Calculations on the gas-phase dissociative electron attachment e⁻ + IrCp → Ir + Cp⁻ with CCSD(T)//ωB97X-D3(BJ) (remark: not checked against measurements; includes a large, rough spin-orbit shift) yield a thermochemical threshold at 0 K of 1.22 eV.
With ωB97M-V//ωB97X-D3(BJ), we obtain for the gas-phase reaction HfCp2Cl2 + SiF(OH)(OSiH3)2 → Hf(OSiF(OSiH3)2)CpCl2 + CpH (second reactant: a molecular model of a silanol beside a fluoride; surface modeled: silica) (remark: not checked against measurements) a ΔH$_{rxn}$ at 298 K of -21.3 kJ mol⁻¹, a Gibbs free energy of reaction at 100 °C and 1 bar of -18.6 kJ mol⁻¹, a Gibbs free energy of reaction at 200 °C and 1 bar of -16.8 kJ mol⁻¹, a Gibbs free energy of reaction at 300 °C and 1 bar of -14.7 kJ mol⁻¹ and a Gibbs free energy of reaction at 400 °C and 1 bar of -12.4 kJ mol⁻¹.
With rev-vdW-DF2, we obtain for CHCCHCHCC on the (110) surface of molybdenum a shortest C-Mo distance (adsorbate C, surface Mo) of 2.04 Å, a longest C–C bond in the adsorbed species of 1.46 Å and a d$_{max}$(C-H) within the adsorbate of 1.10 Å.
Calculations on gaseous AuF3 (name: gold trifluoride) with ωB97M-V without VV10//ωB97X-D3(BJ) yield a molecular dipole moment of 2.31 D.
With ωB97X-D3(BJ), we obtain for gaseous SiF(NH2)3 (name: triaminofluorosilane) a largest N–Si–N bond angle of 123 °.
With LAK on r2SCAN geometries, we obtain for an O atom (bonded to 2 In and 2 Zn; 2.88 Å from the defect) at an O vacancy holding one H (charge -1; as H on metal; the missing O was bonded to 3 In; nearest metals In at 2.1 Å, In at 2.1 Å, In at 2.3 Å, In at 3.5 Å and Zn at 3.5 Å) in a-InZnO (In:Zn = 1:5) (remark: such values missed their lab check; a learned potential made the glass; it may ionize in a larger cell; metals trap two of the electrons, and in HSE06 such forms are almost never as stable as charge +1) a nuclear quadrupole coupling constant C_Q of ¹⁷O of -2.66 MHz.
With r2SCAN-D4//ωB97X-D3(BJ), we obtain for gaseous GaH3(SMe2) (name: (dimethyl sulfide)trihydridogallium) (remark: not checked against measurements; DFT may falsely share the charge between the ion's pieces) an adiabatic ionisation energy (cation relaxes to weakly associated fragments) of 8.43 eV.
With rev-vdW-DF2, we obtain for RhH(PF$_{3}$)* → Rh(PF$_{3}$)* + H* on Rh(111) a Rh-H separation at the saddle point for the dissociating bond of 2.30 Å, a magnitude of the imaginary frequency at the transition state in the rigid-slab approximation of 297 cm^-1, a Q$_{ads}$^TS (Bader, net) of -0.15 e and a ΔE$_{ZPE}$‡ for the forward reaction of -0.06 eV.
With RPBE//rev-vdW-DF2, we obtain for the loss of one F atom from adsorbed Rh(C$_{2}$H$_{5}$)F$_{3}$ to the Al/Rh-terminated RhAl(110) surface, leaving Rh(C$_{2}$H$_{5}$)F$_{2}$* and F* an activation barrier relative to the adsorbed reactant of 0.21 eV.
With r2SCAN-D4/SMD//B3LYP-D4 with no outer waters, we obtain for the reaction [La(HO$_{2}$)$_{2}$(H$_{2}$O)$_{5}$]⁺ + HO$_{2}$⁻ ⇌ [La(HO$_{2}$)$_{3}$(H$_{2}$O)$_{3}$] + 2 H$_{2}$O in aqueous solution (ligand, in any protonation state: peroxide) (remark: the same calculation in ωB97M-V/SMD missed its lab check; the method's mean absolute error on like measurements is 8.8 log units) a log stability constant (log₁₀ K) at 25 °C of 9.2.
With ωB97M-V/SMD//B3LYP-D4, we obtain for the cleavage of the In–O bond of [In(OH)$_{3}$-OSi(OH)$_{3}$]⁻ (a cluster model for indium silicate) by HF$_{2}$⁻ in water (3 additional explicit water molecules, 1 M etchant, pathway in which the metal first binds the incoming group) (remark: this method missed its lab check; continuum solvation is poor at so high a charge; includes the metal's uptake of water; the metal may hold too few waters; forms with a further bridge, which can be much lower, were left out) a Gibbs free energy at 25 °C of the 3rd intermediate (bond uncleaved, newly coordinated non-aqua ligand on the metal) minus that of the isolated reactants of -10.9 kJ mol⁻¹, a free energy of the In–O bond-breaking transition state TS4 relative to the isolated reactants at 25 °C of -2.0 kJ mol⁻¹ and a free energy of the product complex with respect to the isolated reactants at 25 °C of -21.4 kJ mol⁻¹.
With optB88-vdW//rev-vdW-DF2, we obtain for the reaction Al(dmap)(CH3)2* → Al(CH3)2* + dmap* on Al-terminated θ-CuAl2(001) (dmap: 1-dimethylamino-2-propoxide) (remark: this method puts whole depositions too far uphill) a reaction energy with each species adsorbed separately of 0.40 eV.
Calculations on t-phase (P42/nmc) ZrO$_{2}$ with an uncompensated O-vacancy concentration of 1.56% of O sites (sharing the in-plane lattice of the polar phase's (111) film at +2% biaxial strain, in the orientation where its own energy is lowest, Zr$_{32}$O$_{63}$ computational cell) with r2SCAN+rVV10 (remark: not checked against measurements) yield a mean high-frequency relative permittivity of 5.25.
Calculations on (1,3-cyclohexadiene)(p-cymene)ruthenium adsorbed on a full inhibitor layer of (dimethylamino)trimethylsilane (bound by SiMe3(NMe2) + H* → SiC3H9* + C2H7N; 2.8 per nm²), less one molecule per cell, on a-SiO$_{2}$ (4.1 OH/nm²) (simulation cell cross-section 1.45 nm²) with transition-state theory on ωB97M-V//r2SCAN+rVV10 (remark: not checked against measurements; one patch of a glass that a learned potential made; the slab has a lower form; with estimated vibrations) yield an Arrhenius E$_{des}$ for intact molecular desorption at 250 °C of 0.95 eV, a log10[k$_{des}$,mol (s⁻¹)] at 150 °C of 7.6, a log10[k$_{des}$,mol (s⁻¹)] at 250 °C of 9.8 and a log10[k$_{des}$,mol (s⁻¹)] at 350 °C of 11.3.
Calculations on pseudomorphic Zn on bare TaC(100) (2 monolayers) with r2SCAN+rVV10 yield a WF of 3.94 eV, a shortest bond from the contact layer to a substrate C atom of 2.08 Å, a Bader charge per atom in the first layer of 0.15 e and an abs(μ$_{spin}$) per atom (Hirshfeld, top layer) of 0.00 μ_B.
Calculations on Y on Ga's site in zinc-blende GaP (F-43m) (neutral) with PBEsol (partly with r2SCAN force constants) + T-matrix and Boltzmann transport (remark: the same calculation in r2SCAN missed its lab check; from a small supercell, whose images affect the defect strongly) yield a 300 K lattice thermal conductivity at a defect density of 1E17 cm-3 of 95.5 W/(m·K), a lattice thermal conductivity at 300 K for a defect concentration of 1 × 10¹⁸ cm⁻³ of 86.4 W/(m·K), a κ$_{lat}$(300 K) at a defect concentration of 1×10¹⁹ cm⁻³ of 59.8 W/(m·K), a lattice thermal conductivity (LTC) with 1 × 10^20 defects/cm^3 at T = 300 K of 30.3 W/(m·K) and a lattice thermal conductivity at 300 K for a defect concentration of 1 × 10²¹ cm⁻³ of 12.6 W/(m·K).